{"formula": "single Mg adatom at a close-packed step of Ta(110)", "xc": "transition-state theory on PBEsol", "remark": "the same calculation in r2SCAN+rVV10 missed its lab check on barriers", "hop frequency per pathway for crossing the descending step at 25 °C [s⁻¹]": 5900, "hop frequency per pathway for crossing the descending step at 100 °C [s⁻¹]": 320000, "hop frequency per pathway for crossing the descending step at 250 °C [s⁻¹]": 3.1e+07, "hop frequency per pathway for crossing the descending step at 400 °C [s⁻¹]": 3.9e+08}
{"formula": "single Pd adatom at a close-packed step of Ir(100)", "xc": "transition-state theory on RPBE with r2SCAN+rVV10's prefactor", "remark": "the same calculation in r2SCAN+rVV10 missed its lab check on barriers", "hop frequency per pathway for crossing the descending step at 25 °C [s⁻¹]": 0.0012, "hop frequency per pathway for crossing the descending step at 100 °C [s⁻¹]": 1.5, "hop frequency per pathway for crossing the descending step at 250 °C [s⁻¹]": 5100, "hop frequency per pathway for crossing the descending step at 400 °C [s⁻¹]": 460000}